DFT results

At the r2SCAN+rVV10 level, KHgB2CN [Cm] shows a shear modulus of 26 GPa and a Young's modulus E of 65 GPa.

According to DFT (r2SCAN), CaScNiGa3 [I-4m2] has a shear modulus of 30 GPa and a Young's modulus E of 79 GPa.

According to DFT (r2SCAN), Hf3NiSb7 [Pnma] has a shear modulus of 55 GPa and a Young's modulus E of 138 GPa.

According to r2SCAN+rVV10, La4TlNa3Se8 [R-3m, No. 166] has a shear modulus of 22 GPa and a Young's modulus E of 55 GPa.

According to DFT (r2SCAN), Ta4Zn3O13 [P-1, No. 2] has a shear modulus of 70 GPa and a Young's modulus E of 187 GPa.

According to DFT (r2SCAN), NbTi2O3 [P4/mmm, No. 123] has a shear modulus of 94 GPa and a Young's modulus E of 248 GPa.

According to DFT (r2SCAN), GdPSe [Pnma, No. 62] has a shear modulus of 52 GPa and a Young's modulus E of 127 GPa.

According to DFT (r2SCAN), Ta7N9 [P321] has a shear modulus of 163 GPa and a Young's modulus E of 415 GPa.

At the DFT (r2SCAN) level, SnAgIr2 [Fm-3m, No. 225] shows a shear modulus of 61 GPa and a Young's modulus E of 167 GPa.

According to DFT (r2SCAN), TaBa2P3 [Cmcm, No. 63] has a shear modulus of 24 GPa and a Young's modulus E of 63 GPa.

According to DFT (r2SCAN), PtTi7O16 [P-42m] has a shear modulus of 63 GPa and a Young's modulus E of 171 GPa.

According to DFT (r2SCAN), AgCuBeGeS4 [I-4] has a shear modulus of 32 GPa and a Young's modulus E of 85 GPa.

At the r2SCAN+rVV10 level, K2NiF4-type dicalcium germanate [I4/mmm, No. 139] shows a shear modulus of 99 GPa and a Young's modulus E of 245 GPa.

In the lab, TaC (B1, Fm-3m) shows a shear modulus of 220 GPa (300 K). In the lab, TaC (Fm-3m) shows a Young's modulus of 550 GPa. According to DFT-PBEsol, TaC [P63/mmc] has a shear modulus of 185 GPa and a Young's modulus E of 465 GPa.

According to DFT (r2SCAN), orthorhombic strontium tin oxide [Pnma, No. 62] has a shear modulus of 86 GPa and a Young's modulus E of 218 GPa.

At the DFT (r2SCAN) level, Pt6Ir2WNb3 [Amm2, No. 38] shows a shear modulus of 123 GPa and a Young's modulus E of 323 GPa.